Simulation summary

Crystal; Space group; System; Theory; Remark; Result; experiment
Al3Ga3N3P2As; Pm; 1/1 superlattice; WC; -; density of states within about 0.4 eV of the Fermi energy 0.040 states/eV per atom; -
fluorite-type PtIn2; -; -; r2SCAN+SOC; -; enthalpy of formation -0.58 eV per atom; -
Mg2Rh2Ga3; C2/m; -; PET-OMat-S (machine-learned potential); -; "Hill shear modulus 36.13 GPa; VRH Young's modulus 94.64 GPa; maximum zone-centre phonon frequency ω_max of the modelled cell 265.9 1/cm; Poisson's ratio (Hill) 0.310; polycrystalline P-wave velocity 4.517 km/s; S-wave velocity of the polycrystalline material 2.372 km/s"; -
CaNiPdGeSi; Pma2; 2/2 superlattice; DFT-r2SCAN; -; mean atomic volume 16.8 A^3/atom; -
BaPdAgBiSb; P4/nmm; 1/1 superlattice; DFT-PBEsol; -; mean atomic volume 25.7 A^3/atom; -
BeHgSiGeAs4; I-4; 1 + 1 superlattice; DFT-PBEsol; -; orientationally averaged effective hole mass (harmonic average) 0.110 m_e; -
AgScS2; I-42d; -; MACE-MPA-0 (machine-learned potential); -; bulk elastic modulus 49 GPa; -
SrMgPF; P4/nmm; -; DFT-HSE06; -; calculated bandgap energy 2.51 eV; -
MgCu2SnS4; P-42m; -; DFT-r2SCAN; -; calculated bandgap energy 0.37 eV; MgCu2SnS4 (I-42m): band gap = 1.6 eV
SbRh3; Pm-3m; -; OFR2; doubtful: it includes the strain energy of another functional's geometry; enthalpy of formation -0.23 eV per atom; -
antifluorite Mg2C; -; -; DFT-PBEsol; -; mean atomic volume 13.3 A^3/atom; -
AlGaN2; P3m1; 1/1 superlattice; DFT (LDA); -; orientationally averaged effective hole mass (harmonic average) 0.708 m_e; -
CsBaSb; P63/mmc; -; DFT-PBEsol; doubtful; "mean electronic dielectric constant ε∞ 10.50; long-wavelength index of refraction (isotropic average) 3.241"; -
bct Sn; I4/mmm; -; DFT-PBEsol; -; bulk elastic modulus 55 GPa; bulk modulus = 56.65 GPa (body-centered tetragonal, high-pressure phase, extrapolated to zero pressure, diamond anvil XRD)
Mo4IrRhCo2; P4/nmm; 2/2 superlattice; DFT-PBEsol; -; mean atomic volume 13.5 A^3/atom; -
CuAgAs2S2; P21/c; 2/2 superlattice; PET-OMAD-S (machine-learned potential); -; mean atomic volume 20.7 A^3/atom; -
YTaIr2Sb2; Pmn21; -; HLE17; doubtful: the result may have an error that comes from the set-up or the analysis; orientationally averaged effective hole mass (harmonic average) 0.474 m_e; -
BaCaAg4; Pmmm; 1/1 superlattice; DFT-r2SCAN; -; mean atomic volume 26.8 A^3/atom; -
PbAt2; -; two-dimensional crystal, 2L, θ = 0°, At aligned over a deeper At atom; DFT-HSE06; -; calculated bandgap energy 2.48 eV; -
TiNb; P-6m2; 1 + 1 superlattice; DFT (LDA); -; mean atomic volume 16.9 A^3/atom; -
Ir2In3; P-3m1; -; LAK; doubtful: it includes the strain energy of another functional's geometry; enthalpy of formation -0.25 eV per atom; -
Ti2ON; P-62m; 2 + 2 superlattice; DFT-PBEsol; -; enthalpy of formation -2.14 eV per atom; -
γ-MoC; -; -; rSCAN; -; enthalpy of formation -0.23 eV per atom; formation enthalpy = -0.0435 eV/atom (simple hexagonal, 298 K)
CaMgZn2O2S2; P3m1; 2/2 superlattice; DFT-HSE06; -; enthalpy of formation -1.78 eV per atom; -